First-principles data

| compound | system | method | remark | Ea (from the adsorbed state) [eV] | energy of the transition state with respect to the infinitely separated reactants [eV] | backward activation energy Ea,b [eV] |
|---|---|---|---|---|---|---|
| amorphous SiO2 terminated with free OH groups at 1.4 per nm² | etch step (*O)3SiF + HF(g) → (*O)2SiF2 + *OH (HF breaking the Si-O back bond), at the Si that starts bonded to F at 1.58, O at 1.63, O at 1.63 and O at 1.65 Å, whose 1.65 Å bond breaks, 1.45 nm² cell | rev-vdW-DF2//r2SCAN+rVV10 | r2SCAN+rVV10 missed its lab check on barriers; one patch of a glass that a learned potential made; one site of one small amorphous model; other bonds change too; the surface is metastable, as it has a lower form | 1.26 | 0.68 | 2.51 |